amorphous InGaO_x (In/Ga = 1/2), O vacancy (charge +1; the missing O was bonded to 3 Ga; nearest metals Ga at 1.6 Å, Ga at 1.8 Å, Ga at 2.1 Å, In at 3.1 Å and Ga at 3.6 Å) by DFT-r2SCAN (remark: not checked against measurements; a learned potential made the glass; it may ionize in a larger cell; this form is never the stable one in HSE06) -> rms width of the whole ESR spectrum from In, Ga and H hyperfine coupling 51.7 mT, root-mean-square width of the entire electron spin resonance spectrum arising from indium, gallium and hydrogen hyperfine interactions (neglecting the nucleus that broadens it most) 40.6 mT, effective fraction of the ~180-atom cell over which the spin is delocalised (participation ratio) 0.065
glassy InGaZnO4, O vacancy holding one H (charge 0; as H on metal; the missing O was bonded to 1 In, 1 Ga and 2 Zn; nearest metals Zn at 2.0 Å, Zn at 2.0 Å, Ga at 2.5 Å, In at 2.6 Å and Ga at 3.3 Å) by HSE06 on r²SCAN geometries (remark: not checked against measurements; a learned potential made the glass; this form is never the stable one in HSE06) -> rms width of the whole ESR spectrum from In, Ga and H hyperfine coupling 350.4 mT, root-mean-square width of the entire electron spin resonance spectrum arising from indium, gallium and hydrogen hyperfine interactions (neglecting the nucleus that broadens it most) 18.4 mT, effective fraction of the ~170-atom cell over which the spin is delocalised (participation ratio) 0.041